Computed values

formula; space group; system; functional; remark; result
monoclinic zirconium dioxide; P2₁/c, monoclinic; vanadium substituting for Zr, charge -2, spin 3/2, about C1 symmetry, nucleus: Zr with 7 O at 2.03 to 2.28 Å, 3.14 Å from the atom with the most spin; PBEsol on HSE06 geometries; -; N↑ − N↓ in the atom's Voronoi cell 0.019 electrons
a-InZnO (In:Zn = 1:1); -; "Zn atom (bonded to 4 O; 3.58 Å from the defect) at an O vacancy (charge +2; the missing O was bonded to 2 In and 2 Zn; nearest metals In at 2.1 Å, In at 2.2 Å, Zn at 2.4 Å, Zn at 2.7 Å and Zn at 3.3 Å)"; r²SCAN; "such values missed their lab check; a learned potential made the glass"; "⁶⁷Zn NMR quadrupolar coupling parameter C_Q 24.6 MHz; quadrupolar asymmetry 0.27"
Hf₀.₅Zr₀.₅O₂:(Zn,W) in the polar Pca2₁ phase, on 3.12% and 3.12% of cation sites respectively; -; stress-free, Hf₁₅Zr₁₅ZnWO₆₄ SQS supercell, one configuration; DFT-LDA; not checked against measurements; average ion-clamped dielectric constant ε∞ 5.42
bulk solid LiF; Fm-3m; etch reaction LiF(s) + N2H4(g) → LiF(N2H4)(g); RPBE//r2SCAN+rVV10; only r2SCAN+rVV10 has a lab check's verdict; ΔE_overall per atom removed 1.47 eV
Pt at the (10-11)[1-210] symmetric tilt grain boundary in hcp Ru; -; substituting for Ru 1.9 Å from the boundary plane, one solute atom per 0.66 nm²; r²SCAN; this method missed its lab check; segregation energy relative to a substitutional site in bulk Ru (negative = favorable segregation) -0.07 eV
SiHCl₃(ads) → SiCl₃(ads) + H(ads) on C54 TiSi₂(111) (Si termination, C₆H₆ precoverage 1.7 nm⁻²); -; 1.82 nm² surface supercell; harmonic transition-state theory on RPBE//rev-vdW-DF2; "any barrier to entering the layer is left out; no saddle, as the path falls straight to the products; may be too fast, as any rise to the separated fragments isn't counted"; log10 of the reactive sticking coefficient at 300 °C, neglecting site blocking by the layer -7.5
amorphous In-Ga oxide (In:Ga = 2:1); -; In atom (bonded to 7 O at 2.13 to 2.65 Å), defect-free, quenched sample 4; r²SCAN; "such values missed their lab check, which had only other elements; a learned potential made the glass"; "¹¹⁵In nuclear quadrupole coupling constant (C_Q) -141 MHz; quadrupolar asymmetry 0.50"
reconstructed amorphous Al₂O₃ with OH; -; recoil ejection of H2O from the surface, one run with H₂O recoiling as a unit at an initial 1.923 eV along the outward normal, bound to the surface by 1 O–Al bond, its O starting 1.98 Å below the uppermost atom, 1.11 nm² supercell at 0 K; r2SCAN molecular dynamics; "may be off, as the trajectory didn't conserve energy well; a learned potential made the glass"; change in potential energy ΔU at t = 206.8 fs 1.48 eV
cubic carbon; Fd3̄m, cubic; Zn_C center, charge q = 0, 2S = 2; HSE; rough, as its spin state depends on the k-points; "shortest Zn–C interatomic distance 1.76 angstrom; Zn–C stretching force constant for the nearest C atom 28.0 eV/Å²; 2nd to 4th shortest Zn–C interatomic distance 1.81 angstrom; Zn–C stretching force constant for the 2nd to 4th nearest C atoms 17.8 eV/Å²"
HF₂⁻-mediated Si–O bond scission in the SiO₂ model cluster SiF₃-OSi(OH)₃ in water; -; 2 extra explicit H2O, [etchant] = 1 M, associative pathway; ωB97M-V/SMD//B3LYP-D4; this method missed its lab check; "ΔEel(separated reactants → TS4, Si–O scission) -102.3 kJ mol⁻¹; electronic energy of the post-reactive complex measured from the reactants at infinite separation -130.9 kJ mol⁻¹"
cubic boron arsenide; -; C_As–V_B complex, charge 0, C3v symmetry, local vibrational mode: the 3rd highest of 5, mostly of atoms other than the defect's C, 2-fold degenerate, in a phonon gap; r²SCAN; another spin is lower in r2SCAN; "kinetic energy fraction of the mode localised on the largest contributor of the 3 B neighbours at 1.62 Å from the defect C 0.23; fraction of the mode's kinetic energy on a B atom 1.62 Å from the defect's C atom (2nd largest fraction among 3 such atoms) 0.18; 3rd highest kinetic energy distribution (KED) fraction among the 3 boron atoms 1.62 Å from the defect's carbon 0.14; squared amplitude of the normalised mass-weighted eigenvector on a nearby B atom (highest value among 5 such atoms) 0.06; fraction of the mode's kinetic energy on a nearby B atom (2nd largest contribution among 5 such atoms) 0.05; squared amplitude of the normalized mass-weighted eigenvector on a nearby B atom (3rd largest value among 5 such atoms) 0.04"
beta-Ga2O3; C2/m; Zr on Ga's site next to a vacancy of O, on the Ga site with 6 O neighbours at a mean 2.00 Å and the O site with 3 Ga neighbours at a mean 1.87 Å, net spin 1 μB at charge +2 and 0 μB at charge +1, in a metastable form at charge +2; r2SCAN + one-dimensional multiphonon theory with HSE06 coupling; "one charge is never the lowest (negative U); the pair isn't bound at some charges; other routes probably dominate; such values missed their lab check badly, and real capture can be far faster"; electron trapping cross-section at 300 K, direct multiphonon mechanism, trap charge +2 before capture 1.1e-14 cm²
slab model of the monoclinic Hf₀.₅Zr₀.₅O₂ (001) surface (P21/c, free-standing, 6 cation layers); -; layer-ordered Hf/Zr, (2×1) surface cell, no adsorbates, 1 Sr on Hf sites with 1 O vacancy per 53 Å² cell, dopants one cation layer below the surface on the face with the lower pre-doping vacuum level; PBEsol on r2SCAN+rVV10 geometries; "the same calculation in r2SCAN+rVV10 missed its lab check; includes a lasting rearrangement of the host"; energy of segregation from the centre of the film (negative if favourable) -0.821 eV per Sr
single B adatom on uncoated RuAl(110); -; -; transition-state theory on RPBE with rev-vdW-DF2's prefactor; the same calculation in r2SCAN+rVV10 missed its lab check on barriers; "hopping rate per path in the easiest direction at 25 °C 1.5e-15 s⁻¹; hopping rate per path in the easiest direction at 100 °C 5.9e-10 s⁻¹; hopping rate per path in the easiest direction at 250 °C 0.0015 s⁻¹; hopping rate per path in the easiest direction at 400 °C 5.2 s⁻¹"
borosilicate glass (Si₃₀B₈O₇₂ model, Si:B = 15:4); -; one N2 molecule, at one cell's bottleneck, in a ring of 9 Si, 1 B and 10 O atoms, centred 1.98 Å from the nearest atom of the undisturbed glass, closest contact N to B 2.50 Å; r2SCAN+rVV10; the glass is a bond-switching model; "hop length d over the migration barrier 4.1 angstrom; largest shift in position of a glass atom from before to after the hop 0.7 angstrom; activation energy for that single hop out of the shallower well (coarser computational settings) 0.01 eV; ETS − E(deeper site) for that single hop at coarser settings 0.99 eV"
fluorinated wurtzite ZnO(0001), with 5.6 bridging F per nm²; -; etch step *ZnF2 + HF(g) → *ZnF2-F + H (on 1 O), where F is shared with Zn and Zn (HF splitting its H-F bond), 1.08 nm² cell; r2SCAN+rVV10; "the polar slab has an unscreened field; charges from the smooth valence density"; total Bader charge of the atoms that came from the gas (after the step, with any gaseous product gone) -0.15 e
gas-phase dissociative electron attachment e⁻ + TiCp(NH2)2 → TiCp(NH2) + NH2⁻; -; -; CCSD(T)//ωB97X-D3(BJ); not checked against measurements; thermodynamic energy threshold E_thr at 0 K 3.30 eV
Si on C's site near the interface of nitrided SiO2 on 4H-SiC(11-20); -; 3.8 Å into the 4H-SiC from interface 2, at a site bonded to 4 Si; HSE; "one site in one model; this method missed its lab check"; 29Si isotropic hyperfine interaction at the main spin-bearing atom, charge state +1 -6.7 MHz
diffusion of the interstitial Al along the (11-21) twin boundary in WC-type TaN; -; -; RPBE; "not checked against measurements; some host atoms leave their sites in the lowest form"; migration barrier along [112̄6̄] 3.66 eV
reaction Hf(CH3)2(Cp)* → Hf(CH3)(Cp)* + CH3* on Hf/N-terminated HfN(100); -; -; r2SCAN+rVV10//rev-vdW-DF2; this method puts whole depositions too far uphill; reaction energy with each species adsorbed separately 0.11 eV
amorphous In-Ga-Zn-O (In:Ga:Zn = 3:1:1); -; "In atom (bonded to 5 O; 3.95 Å from the defect) at an O vacancy (charge +2; the missing O was bonded to 4 In; nearest metals In at 2.2 Å, In at 2.4 Å, In at 2.5 Å, In at 2.8 Å and Zn at 3.3 Å)"; r²SCAN; "such values missed their lab check, which had only other elements; a learned potential made the glass; includes a lasting rearrangement of the glass"; "¹¹⁵In nuclear quadrupole coupling constant (C_Q) -335 MHz; quadrupolar asymmetry 0.62"
cubic niobium; Im3̄m, cubic; under uniaxial tension along [111], all other stress components relaxed; GGA-PBEsol; -; "σ_true at 12.5% tensile strain 10.7 GPa; σ_true at 15% tensile strain 14.0 GPa; σ_true at 17.5% tensile strain 17.0 GPa; σ_true at 20% tensile strain 19.8 GPa; σ_true at 22.5% tensile strain 22.5 GPa; σ_true at 25% tensile strain 24.6 GPa"
layered hexagonal (held flat) AlN with Ga on 8.33% of the cation sites and Gd on 8.33% of the cation sites; -; stress-free, one quasi-random Al40Ga4Gd4N48 cell; r2SCAN+rVV10; -; "volume per cation site 20.97 Å^3; ratio of the c to the a lattice parameter 1.279"
freestanding ZrO₂ membrane with (101) faces and 6 cation layers, derived from the tetragonal P42/nmc polymorph; -; indexed to 3.6 Å × 3.6 Å × 5.2 Å, 2 H₂O adsorbed on either face, 2 Al for Zr with 1 O vacancy per 45 Å² of cell area, dopants mid-slab; one-shot HSE06 on r2SCAN+rVV10 orbitals and geometries; "not checked against measurements; the doped film is only metastable; sensitive to the arrangement of H; the k-mesh can miss a band edge"; "IP (surface with the higher vacuum level) 7.73 eV; surface ionization potential on the side where the vacuum level lies lower 7.13 eV; E_vac − E_CBM at the surface with the higher vacuum level 2.68 eV; electron affinity of the surface with the lower vacuum level 2.08 eV; computed band gap (counting any surface states) 5.06 eV"
Pb single atom on defective free-standing 1H-MoTe₂ monolayer with one missing Mo atom; -; -; r2SCAN+rVV10; this method missed its lab check; "binding energy at the most stable site, relative to the free atom (positive = bound) 3.27 eV; relative energy of the permeation transition state (reference: isolated atom) -1.62 eV; ΔE at the most stable site vs. bulk Pb -0.17 eV; formation energy of the pass-through transition state, referenced to bulk Pb 1.49 eV; relative energy of the deepest site (zero: adatom on pristine sheet) -2.14 eV; transition-state energy for passing through the sheet, relative to an adatom on the pristine sheet -0.48 eV"
hexagonal hafnium; P6₃/mmc, hexagonal; diffusion of interstitial Pd; optB86b-vdW on r2SCAN geometries; not checked against measurements; solution energy at the highest saddle point, relative to bulk Pd 1.82 eV
an extra Ga atom in amorphous Ir45Ta55; -; relaxed from the largest voids, mean over sites; r²SCAN; "not checked against measurements; a learned potential made the glass"; "incorporation energy with respect to bulk Ga -0.23 eV; E_sol at the saddle point of the easiest hop, referenced to bulk Ga 1.20 eV"
rhombohedral LAO; -; F_O–Mg_Al complex, charge 0, atom: O with 1 Al at 1.85 Å, 1 Mg at 1.99 Å and 4 La at 2.46 to 2.91 Å, 2.0 Å from the defect; r²SCAN; -; "O Bader charge q (ground state) -1.52 e; defect-induced change in the Bader charge on oxygen 0.03 e"
6-atom palladium cluster on oxygen-covered W(110) (1/2 monolayer, three-fold hollows, 2×1); -; non-reacted adsorption configuration; r2SCAN+rVV10; "this method missed its lab check; a larger cell may hold a lower, longer shape; the flat form isn't level"; heaped or upright form energy, taken relative to the flat-lying form 1.29 eV
an extra Ir atom in borosilicate glass with four B to 15 Si; -; charge 0, mean over cells; r2SCAN+rVV10 on r2SCAN geometries; "not checked against measurements; the glass is a bond-switching model"; migration barrier over 10 Å from the lowest-energy site 1.90 eV
gaseous AsH2(OEt); -; name: ethoxyarsine; binary-encounter-Bethe (BEB) theory on Hartree-Fock orbitals with an ωB97M-V threshold; this method missed its lab check; total electron ionization (EI) cross-section maximum 11.0 Å²
gaseous Ge(hmds)2; -; name: bis(bis(trimethylsilyl)amido)germanium; G0W0@ωB97X-D3(BJ)//ωB97X-D3(BJ); -; "IE of occupied level 13, numbered from the top with degenerate levels merged 14.3 eV; IE of occupied level 14, numbered from the top with degenerate levels merged 14.7 eV; IE of occupied level 15, numbered from the top with degenerate levels merged 15.0 eV; IE of occupied level 16, numbered from the top with degenerate levels merged 15.0 eV; IE of occupied level 17, numbered from the top with degenerate levels merged 16.1 eV; IE of occupied level 18, numbered from the top with degenerate levels merged 16.6 eV"